Computed values

compound & system & method & remark & result \\
\hline
bare CoSi$_2$(111) slab whose topmost trilayer is Si–Co–Si & I atom (in I2Si; bonded to Si) of reacted SiI4 (split into I2Si (on Co and Si) and 2 × I (on Co and Si)), adsorbate coverage of 0.91 per nm² & r2SCAN on r2SCAN+rVV10 geometries & other products may be lower & ground-state Bader charge of I -0.49 e; Bader charge on core-ionised I, counting the hole's positive charge 0.01 e; ΔN$_{Bader}$ of the adsorbate (core-hole state minus ground state, overestimates charge transfer) 0.84 \\
hydroxylated α-cristobalite SiO$_2$(101) (single silanols, 4.9 OH/nm²) & I atom (in H2IO3Si; bonded to Si; accepting an H bond from O) of the adsorbed product of the step O-SiH2I* + O3 → O-SiHI(OOOH)* (earlier: SiH2I2 binds at O-H and loses I as HI), adsorbate coverage of 0.61 per nm² & r2SCAN on r2SCAN+rVV10 geometries & the product may have lower forms & ground-state Bader charge of I -0.58 e; Bader charge on core-ionised I, counting the hole's positive charge 0.14 e; ΔN$_{Bader}$ of the adsorbate (core-hole state minus ground state, overestimates charge transfer) 0.11 \\
clean InP(110) slab & I atom (in H2ISi; bonded to Si, and to In of the surface) of reacted SiH2I2 (split into H2ISi (on In and P) and I (on In)), adsorbate coverage of 0.68 per nm² & r2SCAN on r2SCAN+rVV10 geometries & other products may be lower & ground-state Bader charge of I -0.50 e; Bader charge on core-ionised I, counting the hole's positive charge 0.09 e; ΔN$_{Bader}$ of the adsorbate (core-hole state minus ground state, overestimates charge transfer) 0.34 \\
bare NiSi (010) substrate (Pnma axes, b < a, c) & I atom (bonded to Ti, and to Ni of the surface; one of 2 alike) of intact adsorbed TiI4, adsorbate coverage of 0.89 per nm² & r2SCAN on r2SCAN+rVV10 geometries & the thin slab distorts; the surface is metastable, as it has a lower form; partly dissociated, with a bond stretched by over 18%; at best metastable, as a reacted form is lower & ground-state Bader charge of I -0.43 e; Bader charge on core-ionised I, counting the hole's positive charge 0.01 e; ΔN$_{Bader}$ of the adsorbate (core-hole state minus ground state, overestimates charge transfer) 0.75; spread of initial-state I 3d5/2 binding-energy shifts over like sites (maximum minus minimum) 0.21 eV \\